Computed values

1. monoclinic hafnium oxide, defect pair of N at the O position and Al at the Hf position, charge +2, at a 3-fold site of O, C1 symmetry, atom: the defect's N, with 2 O, 1 Al and 1 Hf as neighbours: r²SCAN largest eigenvalue of the on-site force-constant matrix (all other atoms held fixed) 33.8 eV/Å², on-site force constant along the intermediate principal axis (all other atoms fixed) 19.3 eV/Å², smallest eigenvalue of the on-site force-constant matrix with all other atoms held fixed 14.8 eV/Å²
2. 4H-SiC (space group P63mc), B on C's site next to O on C's site, 4H polytype, charge +1, Cs symmetry, atom: the defect's B, with 4 Si as neighbours: r²SCAN largest eigenvalue of the on-site force-constant matrix (all other atoms held fixed) 31.7 eV/Å², on-site force constant along the intermediate principal axis (all other atoms fixed) 27.7 eV/Å², smallest eigenvalue of the on-site force-constant matrix with all other atoms held fixed 21.2 eV/Å²